Relaxed structures from a DFT study of interstitial N at the threading edge (a-type) dislocation in AlN (P63mc)

They can include metastable forms and reference structures, such as a clean host or a free molecule. Learned potentials proposed many of the starting structures, and made any amorphous part.

The defect in the dipole's cell (Al340N341, charge -2, net moment 1 μB), relaxed in r2SCAN:
681
Lattice="26.4386 0 -0.0002 1.6211 26.9622 -0.0001 0 0 9.9566" pbc="T T T"
Al 23.556 18.903 0.001
Al 26.348 19.286 0.001
Al 24.217 21.858 0.018
N 8.995 9.052 1.823
N 22.225 16.194 1.825
N 19.364 16.509 1.845
N 23.614 18.93 1.842
N 21.014 19.158 1.832
N 18.061 19.378 1.83
N 20.011 21.968 1.811
N 22.176 0.14 1.897
N 18.903 0.185 1.894
N 25.482 0.248 1.898
N 2.367 0.418 1.897
N 15.572 0.378 1.893
N 5.684 0.59 1.897
N 12.256 0.57 1.893
N 8.971 0.664 1.897
N 20.56 2.812 1.893
N 23.794 2.819 1.895
N 0.63 2.924 1.897
N 17.313 2.899 1.895
N 3.946 3.094 1.898
N 14.007 3.082 1.896
N 7.305 3.3 1.9
N 10.654 3.299 1.9
N 19.004 5.513 1.891
N 22.182 5.47 1.891
N 25.369 5.508 1.894
N 2.157 5.632 1.899
N 15.798 5.637 1.897
N 5.452 5.849 1.907
N 12.512 5.859 1.906
N 8.982 6.244 1.933
N 20.662 8.18 1.881
N 23.726 8.17 1.883
N 17.621 8.284 1.881
N 26.781 8.257 1.886
N 3.345 8.443 1.883
N 14.637 8.47 1.879
N 6.223 8.732 1.859
N 11.768 8.75 1.857
N 22.202 10.87 1.871
N 25.19 10.917 1.877
N 19.222 10.954 1.87
N 1.7 11.096 1.881
N 16.287 11.149 1.873
N 4.603 11.351 1.876
N 13.385 11.379 1.869
N 7.496 11.606 1.861
N 10.49 11.614 1.858
N 20.733 13.604 1.854
N 23.689 13.568 1.862
N 26.612 13.746 1.876
N 17.828 13.834 1.864
N 3.075 14.001 1.881
N 14.913 14.045 1.866
N 6 14.219 1.875
N 11.986 14.236 1.867
N 8.993 14.298 1.87
N 25.114 16.368 1.865
N 1.552 16.659 1.884
N 16.441 16.72 1.855
N 4.49 16.861 1.882
N 13.494 16.89 1.866
N 7.482 16.968 1.878
N 10.498 16.977 1.873
N 26.385 19.304 1.885
N 2.896 19.498 1.885
N 15.077 19.54 1.861
N 5.92 19.618 1.884
N 12.043 19.641 1.873
N 8.981 19.668 1.88
N 24.16 21.804 1.915
N 27.428 22.041 1.895
N 16.858 22.132 1.852
N 4.199 22.205 1.892
N 7.381 22.304 1.888
N 10.544 22.325 1.883
N 13.699 22.266 1.875
N 22.156 24.398 1.898
N 25.53 24.524 1.901
N 2.426 24.716 1.896
N 18.738 24.652 1.887
N 15.438 24.831 1.882
N 5.711 24.876 1.894
N 8.959 24.966 1.892
N 12.189 24.951 1.887
Al 19.476 18.348 2.441
Al 22.774 20.494 2.447
Al 18.443 21.165 2.401
Al 15.261 21.328 2.449
Al 20.365 23.629 2.442
Al 17.054 23.9 2.448
Al 22.171 1.943 2.473
Al 18.923 1.986 2.471
Al 25.447 2.041 2.476
Al 2.318 2.205 2.477
Al 15.628 2.163 2.473
Al 5.655 2.389 2.476
Al 12.303 2.368 2.473
Al 8.98 2.474 2.474
Al 20.582 4.607 2.475
Al 23.779 4.614 2.477
Al 0.566 4.713 2.48
Al 17.377 4.693 2.476
Al 3.841 4.878 2.482
Al 14.118 4.867 2.479
Al 7.202 5.087 2.501
Al 10.766 5.086 2.5
Al 19.108 7.309 2.478
Al 22.189 7.264 2.478
Al 25.279 7.302 2.482
Al 1.912 7.421 2.486
Al 16.059 7.431 2.48
Al 4.914 7.612 2.488
Al 13.074 7.624 2.484
Al 7.744 7.917 2.492
Al 10.255 7.93 2.494
Al 20.688 9.974 2.474
Al 23.706 9.962 2.478
Al 17.699 10.083 2.474
Al 26.713 10.051 2.483
Al 3.233 10.24 2.483
Al 14.759 10.274 2.474
Al 6.134 10.508 2.478
Al 11.861 10.526 2.474
Al 8.997 10.751 2.475
Al 19.224 12.747 2.466
Al 22.199 12.655 2.469
Al 25.19 12.701 2.478
Al 1.692 12.892 2.482
Al 16.31 12.957 2.467
Al 4.6 13.141 2.481
Al 13.398 13.171 2.471
Al 7.515 13.358 2.481
Al 10.479 13.366 2.477
Al 23.699 15.336 2.469
Al 20.716 15.384 2.455
Al 26.62 15.534 2.482
Al 17.846 15.649 2.456
Al 3.075 15.798 2.483
Al 14.928 15.846 2.463
Al 6.011 15.995 2.482
Al 11.981 16.014 2.473
Al 8.995 16.07 2.479
Al 22.213 17.924 2.452
Al 25.075 18.138 2.493
Al 1.474 18.458 2.486
Al 16.539 18.526 2.451
Al 4.437 18.648 2.482
Al 13.545 18.68 2.464
Al 7.463 18.751 2.478
Al 10.511 18.76 2.473
Al 25.888 21.049 2.487
Al 2.641 21.271 2.475
Al 5.815 21.401 2.474
Al 12.114 21.428 2.464
Al 8.97 21.453 2.471
Al 23.875 23.589 2.479
Al 27.244 23.816 2.473
Al 4.103 23.987 2.473
Al 7.354 24.091 2.472
Al 10.574 24.114 2.468
Al 13.794 24.051 2.46
Al 22.146 26.222 2.466
Al 25.466 26.319 2.473
Al 18.82 26.416 2.466
Al 2.359 26.499 2.474
Al 15.504 26.616 2.465
Al 5.677 26.666 2.473
Al 12.221 26.746 2.468
Al 8.962 26.762 2.471
N 7.711 7.831 4.345
N 10.284 7.837 4.345
N 8.996 10.72 4.332
N 20.699 15.341 4.331
N 23.704 15.312 4.344
N 17.821 15.605 4.345
N 22.18 17.904 4.305
N 19.416 18.269 4.316
N 16.505 18.497 4.343
N 22.854 20.571 4.315
N 18.306 21.152 4.308
N 18.92 2.015 4.384
N 22.175 1.969 4.385
N 25.452 2.069 4.385
N 2.322 2.237 4.387
N 15.624 2.194 4.384
N 5.659 2.418 4.391
N 12.293 2.4 4.388
N 8.978 2.5 4.39
N 20.584 4.622 4.38
N 23.781 4.63 4.381
N 0.565 4.733 4.383
N 17.379 4.71 4.381
N 3.838 4.901 4.388
N 14.12 4.889 4.386
N 7.218 5.122 4.394
N 10.745 5.121 4.395
N 19.113 7.305 4.37
N 22.191 7.264 4.372
N 25.277 7.302 4.374
N 1.899 7.415 4.373
N 16.072 7.419 4.369
N 4.883 7.588 4.366
N 13.104 7.597 4.364
N 23.71 9.95 4.366
N 20.686 9.959 4.363
N 26.72 10.037 4.37
N 17.691 10.062 4.362
N 3.24 10.22 4.37
N 14.752 10.249 4.364
N 6.138 10.479 4.359
N 11.855 10.495 4.355
N 22.2 12.632 4.354
N 19.209 12.716 4.351
N 25.202 12.682 4.362
N 1.709 12.869 4.37
N 16.292 12.925 4.357
N 4.615 13.117 4.368
N 13.38 13.144 4.359
N 7.523 13.336 4.356
N 10.469 13.344 4.353
N 26.633 15.512 4.367
N 3.089 15.775 4.372
N 14.906 15.817 4.354
N 6.019 15.978 4.367
N 11.967 15.995 4.358
N 8.992 16.055 4.362
N 25.066 18.118 4.361
N 1.473 18.436 4.375
N 4.438 18.637 4.375
N 7.461 18.745 4.371
N 13.525 18.665 4.358
N 10.502 18.753 4.366
N 25.907 21.061 4.405
N 2.645 21.278 4.389
N 15.222 21.33 4.358
N 5.814 21.408 4.381
N 12.1 21.432 4.369
N 8.965 21.46 4.375
N 23.88 23.625 4.398
N 20.386 23.683 4.36
N 27.249 23.846 4.389
N 17.034 23.939 4.368
N 4.106 24.011 4.386
N 7.354 24.111 4.382
N 10.568 24.132 4.377
N 13.781 24.074 4.373
N 22.146 26.259 4.388
N 25.472 26.352 4.389
N 2.365 26.534 4.386
N 18.818 26.451 4.38
N 5.682 26.696 4.386
N 15.493 26.654 4.38
N 8.962 26.787 4.384
N 12.214 26.773 4.382
Al 5.439 5.856 4.942
Al 12.531 5.863 4.939
Al 8.991 6.297 4.862
Al 8.996 8.994 4.944
Al 17.818 13.821 4.95
Al 22.201 16.214 4.944
Al 19.358 16.504 4.933
Al 16.443 16.71 4.945
Al 20.963 19.222 4.913
Al 18.078 19.377 4.926
Al 15.087 19.535 4.949
Al 16.859 22.136 4.948
Al 22.165 0.15 4.958
Al 18.895 0.194 4.956
Al 25.476 0.268 4.962
Al 2.365 0.443 4.964
Al 15.582 0.384 4.957
Al 5.686 0.611 4.961
Al 12.262 0.586 4.957
Al 8.975 0.68 4.958
Al 20.557 2.822 4.96
Al 23.791 2.833 4.962
Al 0.626 2.945 4.962
Al 17.313 2.912 4.958
Al 3.944 3.118 4.961
Al 14.013 3.096 4.957
Al 7.307 3.324 4.954
Al 10.658 3.319 4.952
Al 19.008 5.518 4.96
Al 22.18 5.477 4.962
Al 25.363 5.518 4.962
Al 2.145 5.643 4.959
Al 15.811 5.643 4.955
Al 20.662 8.179 4.963
Al 23.723 8.17 4.965
Al 17.626 8.276 4.962
Al 26.776 8.254 4.968
Al 3.337 8.431 4.969
Al 14.646 8.454 4.963
Al 6.226 8.699 4.959
Al 11.766 8.714 4.957
Al 19.216 10.945 4.96
Al 22.199 10.867 4.964
Al 25.192 10.912 4.969
Al 1.706 11.084 4.97
Al 16.281 11.133 4.959
Al 4.614 11.331 4.968
Al 13.377 11.358 4.961
Al 7.509 11.579 4.965
Al 10.482 11.587 4.962
Al 20.723 13.599 4.955
Al 23.686 13.568 4.964
Al 26.617 13.738 4.97
Al 3.087 13.984 4.97
Al 14.905 14.029 4.956
Al 6.013 14.201 4.969
Al 11.977 14.219 4.962
Al 8.995 14.284 4.965
Al 25.097 16.367 4.971
Al 1.549 16.644 4.973
Al 4.492 16.848 4.973
Al 13.494 16.878 4.957
Al 7.485 16.96 4.969
Al 10.499 16.969 4.964
Al 23.526 18.956 4.962
Al 26.34 19.287 4.983
Al 2.873 19.487 4.978
Al 5.913 19.615 4.972
Al 12.048 19.638 4.96
Al 8.981 19.667 4.967
Al 24.101 21.782 4.969
Al 19.975 21.869 4.965
Al 27.409 22.051 4.977
Al 4.189 22.216 4.97
Al 7.379 22.313 4.966
Al 10.547 22.332 4.961
Al 13.706 22.271 4.955
Al 22.122 24.398 4.952
Al 25.507 24.535 4.965
Al 18.764 24.625 4.956
Al 2.414 24.737 4.966
Al 15.451 24.844 4.953
Al 5.709 24.895 4.965
Al 8.962 24.98 4.962
Al 12.196 24.963 4.957
N 6.223 8.732 6.838
N 11.767 8.75 6.835
N 8.994 9.053 6.801
N 22.202 10.87 6.849
N 19.222 10.953 6.848
N 13.384 11.379 6.847
N 7.496 11.606 6.839
N 10.49 11.614 6.836
N 20.732 13.602 6.833
N 23.689 13.567 6.84
N 17.827 13.832 6.841
N 14.912 14.044 6.845
N 11.985 14.236 6.846
N 8.992 14.298 6.848
N 22.222 16.186 6.803
N 25.103 16.379 6.846
N 19.359 16.506 6.823
N 16.439 16.72 6.834
N 13.493 16.889 6.845
N 23.576 18.99 6.828
N 20.996 19.143 6.78
N 18.051 19.384 6.812
N 15.071 19.541 6.838
N 19.941 22.003 6.776
N 16.844 22.131 6.848
N 22.173 0.14 6.874
N 18.901 0.189 6.873
N 25.48 0.246 6.875
N 2.366 0.417 6.875
N 15.569 0.382 6.87
N 5.684 0.59 6.875
N 12.255 0.571 6.872
N 8.97 0.665 6.875
N 20.56 2.813 6.871
N 23.794 2.818 6.873
N 0.63 2.923 6.875
N 17.312 2.9 6.873
N 3.946 3.093 6.876
N 14.006 3.083 6.874
N 7.305 3.3 6.878
N 10.653 3.299 6.878
N 19.004 5.513 6.87
N 22.182 5.47 6.869
N 25.369 5.508 6.872
N 2.157 5.632 6.877
N 15.797 5.638 6.875
N 5.451 5.849 6.885
N 12.512 5.86 6.884
N 8.982 6.244 6.911
N 20.662 8.18 6.859
N 23.726 8.17 6.862
N 17.621 8.283 6.859
N 26.781 8.257 6.864
N 3.344 8.444 6.862
N 14.637 8.47 6.857
N 25.189 10.917 6.855
N 1.699 11.098 6.859
N 16.287 11.148 6.851
N 4.602 11.351 6.855
N 26.61 13.751 6.855
N 3.074 14.002 6.86
N 5.999 14.219 6.853
N 1.549 16.661 6.862
N 4.487 16.861 6.86
N 7.481 16.968 6.856
N 10.497 16.977 6.852
N 26.372 19.306 6.864
N 2.888 19.496 6.863
N 5.917 19.618 6.862
N 12.041 19.641 6.852
N 8.979 19.668 6.858
N 24.062 21.786 6.881
N 27.405 22.036 6.879
N 4.192 22.203 6.871
N 7.378 22.303 6.867
N 10.541 22.325 6.862
N 13.694 22.266 6.856
N 22.141 24.401 6.876
N 25.52 24.516 6.88
N 2.421 24.712 6.875
N 18.73 24.665 6.861
N 15.436 24.834 6.861
N 5.71 24.875 6.872
N 8.958 24.965 6.87
N 12.187 24.952 6.866
Al 18.923 1.988 7.45
Al 19.223 12.746 7.444
Al 22.199 12.654 7.447
Al 16.309 12.956 7.444
Al 13.397 13.171 7.449
Al 23.698 15.335 7.447
Al 20.712 15.381 7.431
Al 17.843 15.646 7.431
Al 14.926 15.846 7.441
Al 22.206 17.922 7.395
Al 19.471 18.345 7.395
Al 16.533 18.526 7.425
Al 13.541 18.679 7.442
Al 25.824 21.046 7.438
Al 18.433 21.162 7.405
Al 15.252 21.326 7.432
Al 12.111 21.427 7.444
Al 8.968 21.453 7.45
Al 20.352 23.646 7.417
Al 23.854 23.574 7.44
Al 27.235 23.812 7.45
Al 17.054 23.904 7.426
Al 10.573 24.115 7.447
Al 13.793 24.052 7.44
Al 22.144 26.225 7.442
Al 25.462 26.315 7.447
Al 18.816 26.424 7.446
Al 15.503 26.618 7.444
Al 12.22 26.747 7.447
Al 8.962 26.762 7.45
Al 22.171 1.943 7.45
Al 25.446 2.039 7.453
Al 2.318 2.205 7.455
Al 15.626 2.165 7.451
Al 5.654 2.389 7.454
Al 12.302 2.369 7.452
Al 8.98 2.474 7.453
Al 20.582 4.607 7.454
Al 23.779 4.614 7.455
Al 0.566 4.713 7.458
Al 17.377 4.694 7.454
Al 3.841 4.878 7.46
Al 14.118 4.868 7.458
Al 7.202 5.087 7.479
Al 10.766 5.087 7.478
Al 19.108 7.309 7.456
Al 22.189 7.264 7.457
Al 25.279 7.302 7.46
Al 1.911 7.421 7.464
Al 16.058 7.431 7.459
Al 4.913 7.612 7.466
Al 13.073 7.624 7.462
Al 7.744 7.917 7.47
Al 10.254 7.93 7.472
Al 20.688 9.974 7.453
Al 23.706 9.962 7.456
Al 17.698 10.083 7.453
Al 26.713 10.052 7.461
Al 3.232 10.241 7.461
Al 14.759 10.274 7.452
Al 6.134 10.508 7.456
Al 11.861 10.526 7.452
Al 8.996 10.751 7.453
Al 25.19 12.702 7.456
Al 1.69 12.894 7.46
Al 4.599 13.141 7.459
Al 7.514 13.358 7.459
Al 10.478 13.366 7.456
Al 26.613 15.542 7.458
Al 3.072 15.799 7.461
Al 6.01 15.995 7.46
Al 11.98 16.014 7.451
Al 8.994 16.07 7.457
Al 25.04 18.161 7.452
Al 1.461 18.46 7.463
Al 4.431 18.648 7.46
Al 7.461 18.751 7.456
Al 10.509 18.76 7.451
Al 22.52 20.495 7.495
Al 2.627 21.27 7.45
Al 5.811 21.4 7.452
Al 4.1 23.986 7.451
Al 7.353 24.091 7.45
Al 2.357 26.497 7.452
Al 5.677 26.665 7.451
N 21.467 20.751 9.16
N 19.113 7.306 9.349
N 16.072 7.42 9.347
N 4.883 7.588 9.344
N 13.104 7.597 9.342
N 7.711 7.831 9.323
N 10.284 7.836 9.323
N 23.71 9.95 9.344
N 20.686 9.959 9.341
N 26.721 10.036 9.348
N 17.691 10.062 9.341
N 3.24 10.22 9.348
N 14.751 10.248 9.342
N 6.139 10.479 9.337
N 11.855 10.495 9.333
N 8.996 10.72 9.31
N 22.201 12.632 9.332
N 19.208 12.716 9.33
N 25.204 12.68 9.34
N 1.71 12.868 9.348
N 16.289 12.923 9.335
N 4.616 13.117 9.346
N 13.379 13.144 9.337
N 7.523 13.336 9.334
N 10.469 13.344 9.331
N 20.701 15.341 9.309
N 23.709 15.308 9.323
N 26.639 15.509 9.343
N 17.814 15.597 9.321
N 14.905 15.817 9.332
N 6.02 15.978 9.345
N 11.967 15.995 9.337
N 8.993 16.056 9.341
N 22.201 17.898 9.271
N 25.082 18.113 9.325
N 19.398 18.244 9.289
N 16.506 18.497 9.319
N 7.462 18.745 9.35
N 13.528 18.666 9.337
N 10.503 18.754 9.345
N 18.42 21.141 9.319
N 15.251 21.327 9.34
N 12.108 21.432 9.348
N 20.394 23.738 9.34
N 17.049 23.936 9.344
N 18.92 2.019 9.362
N 22.177 1.975 9.363
N 25.454 2.073 9.363
N 2.322 2.238 9.365
N 15.623 2.196 9.362
N 5.659 2.418 9.369
N 12.294 2.399 9.367
N 8.979 2.5 9.368
N 20.584 4.624 9.358
N 23.782 4.632 9.359
N 0.566 4.734 9.361
N 17.378 4.711 9.36
N 3.838 4.901 9.366
N 14.119 4.889 9.365
N 7.218 5.122 9.373
N 10.745 5.121 9.373
N 22.191 7.265 9.35
N 25.277 7.303 9.352
N 1.9 7.415 9.351
N 3.091 15.775 9.35
N 1.477 18.437 9.354
N 4.44 18.637 9.353
N 23.013 20.602 9.405
N 25.906 21.063 9.37
N 2.647 21.277 9.364
N 5.816 21.408 9.359
N 8.968 21.46 9.354
N 23.893 23.647 9.374
N 27.25 23.85 9.368
N 4.107 24.012 9.364
N 7.355 24.111 9.36
N 10.57 24.131 9.356
N 13.787 24.072 9.351
N 22.154 26.275 9.364
N 25.477 26.365 9.363
N 2.366 26.536 9.364
N 18.816 26.461 9.361
N 5.682 26.696 9.365
N 15.495 26.651 9.359
N 8.963 26.786 9.363
N 12.215 26.772 9.36
Al 8.991 6.297 9.84
Al 18.896 0.199 9.933
Al 22.17 0.16 9.937
Al 25.479 0.274 9.94
Al 2.366 0.444 9.942
Al 15.581 0.387 9.937
Al 5.686 0.611 9.94
Al 12.264 0.584 9.935
Al 8.976 0.679 9.937
Al 20.557 2.824 9.938
Al 23.792 2.836 9.94
Al 0.628 2.947 9.941
Al 17.313 2.913 9.937
Al 3.944 3.118 9.939
Al 14.013 3.097 9.936
Al 7.307 3.324 9.932
Al 10.658 3.318 9.931
Al 19.008 5.519 9.938
Al 22.181 5.477 9.94
Al 25.363 5.519 9.94
Al 2.146 5.644 9.938
Al 15.81 5.643 9.934
Al 5.439 5.856 9.921
Al 12.531 5.863 9.918
Al 20.662 8.179 9.941
Al 23.723 8.17 9.944
Al 17.625 8.276 9.941
Al 26.776 8.254 9.946
Al 3.338 8.431 9.947
Al 14.646 8.454 9.941
Al 6.226 8.699 9.937
Al 11.765 8.714 9.935
Al 8.996 8.994 9.923
Al 19.215 10.945 9.939
Al 22.199 10.866 9.942
Al 25.192 10.911 9.947
Al 1.707 11.083 9.948
Al 16.28 11.132 9.937
Al 4.614 11.331 9.946
Al 13.377 11.358 9.939
Al 7.509 11.579 9.943
Al 10.482 11.587 9.941
Al 20.723 13.597 9.933
Al 23.688 13.564 9.943
Al 26.62 13.735 9.948
Al 17.815 13.816 9.929
Al 3.087 13.984 9.948
Al 14.904 14.028 9.934
Al 6.013 14.201 9.947
Al 11.977 14.22 9.94
Al 8.995 14.285 9.943
Al 22.207 16.205 9.922
Al 25.107 16.36 9.946
Al 19.346 16.482 9.914
Al 16.441 16.708 9.923
Al 13.493 16.879 9.936
Al 7.485 16.96 9.947
Al 10.499 16.969 9.942
Al 20.926 19.082 9.919
Al 18.075 19.368 9.907
Al 15.091 19.534 9.929
Al 12.051 19.638 9.939
Al 8.983 19.667 9.945
Al 20.145 21.913 9.928
Al 16.914 22.127 9.916
Al 27.419 22.052 9.945
Al 4.192 22.216 9.947
Al 7.38 22.313 9.944
Al 10.552 22.332 9.939
Al 13.722 22.269 9.932
Al 22.132 24.426 9.929
Al 18.771 24.635 9.934
Al 25.519 24.559 9.941
Al 2.417 24.74 9.944
Al 15.459 24.837 9.93
Al 5.71 24.895 9.943
Al 8.963 24.98 9.94
Al 12.199 24.961 9.935
Al 1.552 16.644 9.95
Al 4.493 16.848 9.951
Al 2.878 19.487 9.955
Al 5.914 19.615 9.95
